Computed values

PBEsol+DMFT run on monoclinic Cs2NbBr6 (C2/m, monoclinic), keeping the Tl2NbBr6 lattice finished: calculated electronic band gap = 0.00 eV
LDA run on cubic HfFe4Pd (F-43m, cubic) finished: density of states within about 0.2 eV of the Fermi energy = 1.189 states/eV per atom, electron spin polarization in an energy window around EF = -21.30 %, largest single-site spin moment (m_max) = 1.536 μB